1. Ta$_{2}$S (#57), C in an interstitial position: r2SCAN interstitial carbon binding energy -0.51 eV, volume occupied by a single inserted C atom 6.4 Å^3, change in total magnetic moment of the cell on adding one C atom 0.00 μ_B
2. Al5C3N (P63/mmc), interstitial F: the study of a defect (r2SCAN, against HSE06's band edges) defect formation energy E$_{f}$ (E$_{F}$ at midgap, most favorable chemical potentials) 3.27 eV, interstitial E$_{f}$ at E$_{F}$ = E$_{g}$/2 (elemental chemical potential) -1.76 eV
3. CuGa$_{5}$Se$_{8}$ (#5): the study of doping limits (r2SCAN, against HSE06's band edges) p-type doping limit relative to the valence band maximum 0.19 eV, E$_{C}$ − E$_{F}$ at the n-type doping limit 0.347 eV
4. Y$_{8}$MnSc$_{23}$O$_{48}$ (#1): r2SCAN (remark: the magnetic order is undecided) max. atomic moment 3.29 μ_B, μ_0M_s 0.05 T, energy by which FM order is favored over the best competing order 0.0 meV per magnetic atom